crystal, case, method, gap of the paramagnet by DMFT on the frontier bands [eV], lasting local moment by DMFT on the frontier bands [μB], instantaneous local moment along one axis by DMFT on the frontier bands [μB], measured
BiI3-type VI3, kelvin: 600, "PBEsol+DMFT on the frontier bands at 600 K, paramagnetic", 1.1, 2, 2, VI3 (phase not stated): band gap = 0.6 eV (bulk)